Computed values

* trirutile MgTa₂O₆, ε_[110] = +3%, uniaxial: PET-OMat-S (machine-learned potential) strain energy per atom 10.50 meV/atom, axial stress under uniaxial loading (tensile positive) 9.316 GPa
* A15 Ti3Ir (space group Pm-3n), +2.25% uniaxial strain along [110]: r2SCAN-L strain energy per atom -1.484 meV/atom, axial stress under uniaxial loading (tensile positive) 1.233 GPa
* Ti₃CoPd₂Ge₃ (space group Amm2, No. 38), +1% biaxial strain parallel to (001), zero out-of-plane strain: PET-OMat-S (machine-learned potential) strain energy per atom 3.109 meV/atom, mean biaxial stress (tension positive) 3.207 GPa
* PbCdSnTe₃ (space group P3m1, No. 156), +3.6% biaxial strain parallel to (0001), zero out-of-plane strain: vdW-DF3-opt2 strain energy per atom 20.39 meV/atom, mean biaxial stress (tension positive) 3.019 GPa
* In₅Ga₃P₄As₄ (space group Cm, No. 8), +1.5% biaxial strain parallel to (010), zero out-of-plane strain: SevenNet-0 (machine-learned potential) strain energy per atom 4.443 meV/atom, mean biaxial stress (tension positive) 1.788 GPa
* CdAl₄As₂P₂S (space group Pm, No. 6), +1.5% biaxial strain parallel to (001), zero out-of-plane strain: PBEsol strain energy per atom 5.243 meV/atom, mean biaxial stress (tension positive) 2.543 GPa
* CoPt₂Ni₅ (space group I4/mmm, No. 139), ε_[001] = +0.75%, uniaxial: EAM (force field) strain energy per atom 0.133 meV/atom, axial stress under uniaxial loading (tensile positive) 0.493 GPa
* EuCa₆ (space group R3̄, No. 148), +2.4% biaxial strain parallel to (0001), zero out-of-plane strain: PET-OMat-S (machine-learned potential) strain energy per atom 5.536 meV/atom, mean biaxial stress (tension positive) 0.813 GPa
* Zr₅NiZn₄ (space group P4/mmm, No. 123), (001)-plane biaxial strain: -0.8%: MACE-MPA-0 (machine-learned potential) strain energy per atom 0.708 meV/atom, mean biaxial stress (tension positive) -0.777 GPa
* ZrIr₆Al (space group P4/mmm, No. 123), ε_[001] = -2%, uniaxial: PET-MAD-S 1.6 (machine-learned potential) strain energy per atom 4.866 meV/atom, axial stress under uniaxial loading (tensile positive) -5.275 GPa
* NbAs (space group I41md), +1.5% shear strain between [100] and [001]: MACE-MPA-0 (machine-learned potential) strain energy per atom 1.146 meV/atom, τ_shear 1.402 GPa
* BaCoO₂ (space group Cmme, No. 67), (010)-plane biaxial strain: -1.5%: rigid-ion Morse (force field) strain energy per atom 4.708 meV/atom, mean biaxial stress (tension positive) -3.433 GPa
* MnCo7 (space group Fm-3m), -1% biaxial strain in the (110) plane: MEAM (force field) strain energy per atom 2.322 meV/atom, mean biaxial stress (tension positive) -3.370 GPa
* SrSb₄O₆Br₂ (space group I4/mmm, No. 139), (001)-plane biaxial strain: +1.5%: rVV10 strain energy per atom 4.277 meV/atom, mean biaxial stress (tension positive) 2.425 GPa
* LiLa2RuO6 (space group P21/c), +1% uniaxial strain along [100]: PET-OMat-S+D3(BJ) (machine-learned potential) strain energy per atom 0.487 meV/atom, axial stress under uniaxial loading (tensile positive) 1.301 GPa
* ScAgV₂O₇ (space group C2, No. 5), uniaxial [100] strain of -2.4%, laterally clamped: r2SCAN strain energy per atom 4.255 meV/atom, axial stress under uniaxial loading (tensile positive) -3.671 GPa
* Mo5Ni4 (space group I4/mmm), -2% uniaxial strain along [110]: PET-OMat-S (machine-learned potential) strain energy per atom 2.712 meV/atom, axial stress under uniaxial loading (tensile positive) -2.869 GPa
* HfCoGe (space group Pnma, No. 62), (001)-plane biaxial strain: +1.2%: r2SCAN strain energy per atom 3.445 meV/atom, mean biaxial stress (tension positive) 3.127 GPa
* Ba₃Sc₂Bi₄ (space group C2/m, No. 12), (100)-plane biaxial strain: -1.5%: PBEsol strain energy per atom 3.267 meV/atom, mean biaxial stress (tension positive) -0.887 GPa
* Pd3CoPtNi5 (space group Pm), -1.5% biaxial strain in the (001) plane: EAM (force field) strain energy per atom 4.176 meV/atom, mean biaxial stress (tension positive) -3.655 GPa
* CdGa₃ (space group Cmmm, No. 65), ε_[010] = +2%, uniaxial: PBEsol (remark: doubtful) strain energy per atom 1.404 meV/atom
* Pd₂SeS₃ (space group P2₁, No. 4), -2.4% biaxial strain parallel to (001), zero out-of-plane strain: r2SCAN+rVV10 strain energy per atom 16.44 meV/atom, mean biaxial stress (tension positive) -5.823 GPa
* Na4HgP2 (space group R-3m), +1.5% uniaxial strain along [0001], other dimensions held: PET-OMat-S+D3(BJ) (machine-learned potential) strain energy per atom 1.272 meV/atom, axial stress under uniaxial loading (tensile positive) 1.054 GPa
* NiRh3Co4 (space group P4mm), -2.25% uniaxial strain along [110], other dimensions held: MACE-MPA-0 (machine-learned potential) strain energy per atom 6.745 meV/atom, axial stress under uniaxial loading (tensile positive) -8.038 GPa